diamond (carbon), substitutional aluminum (Al<sub>C</sub>), charge -1, no free-carrier scattering, 1e20 defects/cm³ | PBEsol (partly with r2SCAN force constants) + T-matrix and Boltzmann transport (remark: the same calculation in r2SCAN missed its lab check on dopants that give free carriers) | lattice thermal conductivity at 300 K (free paths limited by boundaries to 20 nm): 63.2 W/(m K) | lattice thermal conductivity at 300 K (free paths limited by boundaries to 100 nm): 169 W/(m K) | lattice thermal conductivity at 300 K (free paths limited by boundaries to 1000 nm): 364 W/(m K)